Crystal	Space group	Case	Theory	Remark	Substitution energy [eV]
MAX-phase Ti2AlN	-	Mg incorporated on the Al sublattice (Mg_{Al}), 1 in 8	r²SCAN	-	1.19
A15 Ta3Sn	-	Cd incorporated on the Ta sublattice (Cd_{Ta}), 1 in 24	r2SCAN+SOC	-	1.10
wurtzite ZnTe	P63mc	Ge incorporated on the Zn sublattice (Ge_{Zn}), 1 in 18	MACE-MPA-0 (machine-learned potential)	-	1.51
Cd2HgSeTe2	P3m1	Cl substituting for Se (site 1 of 2), 1 in 6	r²SCAN	-	0.32
CuCo2Ge2	P2/c	Si incorporated on the Ge sublattice (Si_{Ge}) (9-fold site), 1 in 12	r²SCAN	-	-0.45
Hf4S3Se4Te	P3m1	Zr substituting for Hf (site 2 of 4), 1 in 12	HSE06+D3(BJ)	-	0.01
Rb2Ag2ZrSe2Te2	C2	K substituting for Rb, 1 in 8	GGA-PBEsol	doubtful: it includes the strain energy of another functional's geometry	0.09
Th2S3-type Ti2O3	-	Hf incorporated on the Ti sublattice (Hf_{Ti}) (site 2 of 2), 1 in 16	PET-OMat-S (machine-learned potential)	-	-0.70
SrMg4AgZn2	R-3m	Au substituting for Ag, 1 in 4	AM05	doubtful: it includes the strain energy of another functional's geometry	-0.88
CaPt4Al6	P-6m2	In incorporated on the Al sublattice (In_{Al}) (5-fold site), 1 in 18	r2SCAN+SOC	doubtful: it includes the strain energy of another functional's geometry	1.12
Sr3In7Ga4	P-1	Hg incorporated on the In sublattice (Hg_{In}) (5-fold site), 1 in 14	HSE	-	-0.08
Hf2Si	I4/mcm	Cu substituting for Hf, 1 in 16	MACE-MPA-0 (machine-learned potential)	-	2.22